Computed values

Task: estimate the HSE06 result for the vacancy-Al pair (V(O)–Al(Ge)) in alpha-quartz GeO2 (minimum-energy configuration at every charge state) (remark: not checked against measurements).
Answer: trace of the relaxation volume tensor for q = +1, E_F at the VBM -12.5 Å3, ΔV_rel (q = +1, E_F = E_C) -3.5 Å3, strain derivative of the defect formation energy, dE_f/dε, for biaxial tension in the (001) plane, q = +1, E_F at the VBM 78 meV/%, lowest slope of formation energy vs. tensile strain among defect orientations, uniaxial stress along [100], charge +1, Fermi level at the valence band maximum -58 meV/% and max. dE_f/dε over orientations (uniaxial stress ∥ [100], tensile ε > 0, q = +1, E_F = E_VBM) 89 meV/%

Task: estimate the DD-r2SCAN result for Hg on Sn's site in rutile SnO2 (P42/mnm) (net spin 1 μB at charge +1 and 2 μB at charge 0).
Answer: generalized coordinate change ΔQ, charge states +1/0 1.65 amu^½ Å and max. atomic displacement, +1/0 0.13 angstrom

Q: What does PBEsol on HSE06 geometries give for Ge on Al's site next to O on N's site in wurtzite AlN (P63mc) (charge +1, spin 1/2, about Cs symmetry, nucleus: O with 3 Al at 1.83 to 1.84 Å, part of the defect, 2.48 Å from the atom with the most spin) (remark: this charge is never the stable one)?
A: The ¹⁷O A_iso is -140 MHz, the electron–nuclear dipolar coupling constant T for ¹⁷O (A∥ = A_iso + 2T) is -22.3 MHz, the ¹⁷O NQCC is 2.07 MHz and the local spin population from Voronoi analysis is 0.165 electrons.

Q: What does r2SCAN on HSE06 geometries give for Co on La's site in hexagonal La2O3 (P-3m1) (charge -1, spin 3/2, about C3v symmetry, nucleus: O with 1 Co at 2.08 Å and 4 La at 2.33 to 3.24 Å, 2.08 Å from the atom with the most spin) (remark: in a test radical the isotropic part was over 25% off the all-electron value)?
A: The ¹⁷O A_iso is -12.6 MHz and the electron–nuclear dipolar coupling constant T for ¹⁷O (A∥ = A_iso + 2T) is -3.07 MHz.

Q: What does HSE06 ΔSCF on r2SCAN+rVV10 geometries give for a C atom (bonded to N and 3 C; one of 2 alike) of intact adsorbed W(NtBu)2(NMe2)2 on clean (100)-oriented MgO surface (surface coverage 0.57 nm⁻²) (remark: not checked against measurements)?
A: The core-level C 1s binding-energy shift (relative to C bonded to N and 3 C in gaseous W(NtBu)2(NMe2)2) is -0.28 eV.

Task: estimate the r2SCAN+rVV10 result for a gain peak (mostly the N-C stretch of CH3 bonded to N; the higher in wavenumber of 2 such) in the infrared difference spectrum (after less before, reacting groups only, field normal to the surface, 20 cm-1 line width) of the step Hf(NEtMe)4 → Hf(NEtMe)3* + NEtMe* on unpassivated Si(100) reconstructed into asymmetric dimers with p(2×2) periodicity (1.2 nm² surface cell) (remark: the product may have lower forms).
Answer: harmonic wavenumber 1018 1/cm

Task: estimate the ωB97X-D3(BJ) result for the gas-phase ligand-exchange reaction BCl(CH3)2 + Al(CH3)3 → B(CH3)3 + Al(CH3)2Cl.
Answer: d(B-Cl) for the reacting bond of reactant 1 1.78 angstrom, Mayer bond order of the reacting B-Cl bond in the first reactant 1.27, Hirshfeld charge q_B in reactant 1 0.20 e, length of the aluminum–carbon bond that reacts in the second reactant 1.96 angstrom, Mayer bond index for the Al-C bond that reacts in the second reactant 1.05 and net atomic charge of Al in the second reactant from Hirshfeld analysis 0.59 e

Task: estimate the r2SCAN with half a core hole result for an O atom (neighbours In at 2.17 Å (which has 6 O), In at 2.19 Å (6 O), In at 2.35 Å (6 O), In at 2.40 Å (5 O); 3.86 Å from the defect) at an O vacancy (charge 0; the missing O was bonded to 4 In; nearest metals In at 1.8 Å, In at 2.0 Å, In at 2.4 Å, In at 2.7 Å and In at 3.6 Å) in amorphous In-Ga-Zn oxide (In:Ga:Zn = 4:1:1) (1 eV broadening, energy scale calibrated to ZnO's measured peak) (remark: not checked against measurements; a learned potential made the glass; it may ionize in a larger cell).
Answer: O K-edge absorption cross section at the 1st of 2 peaks 1.12 Mb and O K-edge XAS peak cross-section (peak 2 of 2) 1.15 Mb

Q: What does TASK on r2SCAN+rVV10 geometries give for 2H-phase MoSe2 (P63/mmc) with 4.17% Fe-for-Mo substitution (dopant concentration 6.7×10²⁰ cm⁻³) (bulk van der Waals crystal, ordered neutral dopants, lattice fixed at undoped-host r2SCAN+rVV10 values, mm2 (C2v) site, without spin-orbit coupling) (remark: not checked against measurements; another form is close in energy, and other methods may prefer it; one dopant per cell can't show mixed charge states)?
A: The no. of free carriers per dopant (host conduction or valence band) is 0.00.

Task: estimate the HSE06 on r2SCAN geometries result for a Ga atom (bonded to 4 O at 1.84 to 1.89 Å) in a-Ga-Zn-O (cation ratio Ga:Zn = 1:1) (undefected host, quenched structure no. 6) (remark: such values missed their lab check; a learned potential made the glass; the sign means little, as η is near 1).
Answer: ⁷¹Ga C_Q 12.5 MHz

Q: What does PBEsol on r2SCAN+rVV10 geometries give for a wurtzite-phase ZnO (0001) layer between two grounded N-terminated VN (111) contacts (8 cation layers thick, rock-salt VN strained to match the film, abrupt interfaces, single domain) (remark: the same calculation in HSE06 missed its lab check; an electrode reconstructed; a band edge is near the Fermi level in r2SCAN+rVV10, so carriers may spill into the film)?
A: The conduction-band offset from the electrode Fermi level (P away from the interface) is 0.67 eV, the electron injection barrier at the electrode to which the polarization points is -0.02 eV, the hole Schottky barrier height with polarization pointing away from the interface is 0.04 eV and the hole barrier height for polarization directed toward the interface is 0.74 eV.

Q: What does r2SCAN+rVV10 give for the reaction In* + 3 F* + CF3COOH(g) → In vacancy + InF2(CF3COO)(g) + HF(g) at a top In atom (originally bonded to 6 F) on InF3 (01-12) surface (1.17 nm² supercell) (remark: this method missed its lab check on which materials etch)?
A: The net reaction energy per atom removed is 4.53 eV.

Task: estimate the HSE06 on r2SCAN geometries result for a Zn atom (with a share of the trapped electrons; neighbours O at 1.95, 2.15 and 2.17 Å; nearest metal Zn at 2.40 Å; 1.77 Å from the defect) at an O vacancy holding one H (charge -1; as H on metal; the missing O was bonded to 4 Zn; nearest metals Zn at 1.6 Å, Zn at 1.8 Å, Zn at 1.8 Å, Zn at 2.3 Å and Zn at 3.1 Å) in amorphous indium gallium zinc oxide with an atomic ratio of In:Ga:Zn = 1:3:6 (remark: such values missed their lab check; a learned potential made the glass; metals trap two of the electrons, and in HSE06 such forms are almost never as stable as charge +1).
Answer: ⁶⁷Zn C_Q -22.3 MHz and EFG asymmetry parameter η 0.72

Q: What does r2SCAN give for ZnO:Ti with compensating cation vacancies, layered hexagonal with the layers fixed flat, cation-site fractions 4.17% Ti and 4.17% vacant (fully relaxed, single Zn44Ti2O48 SQS) (remark: the same calculation in HSE06 missed its lab check)?
A: The calculated electronic band gap (counting any defect levels) is 1.63 eV.

Task: estimate the PBEsol result for the band of the symmetric N-C stretch of CH3 bonded to N (mixed with the rock of CH3 bonded to N; Si-N stretch of N bonded to two C and Si; one mode per cell) at the reacting site after the step SiMe3(NMe2) → SiMe3* + NMe2* on bare α-quartz SiO2(0001), closed by siloxane bridges (1.4 nm² surface cell) (remark: not checked against measurements; the product may have lower forms).
Answer: per-cell infrared absorption intensity for light polarized normal to the surface 32 km/mol

Q: What does DD-RSH-CAM give for S on P's site in InAl3P4 (P-43m) (an ordered alloy) (remark: this method missed its lab check)?
A: The most positive stable charge state is 1 e and the minimum stable charge state is 0.00 e.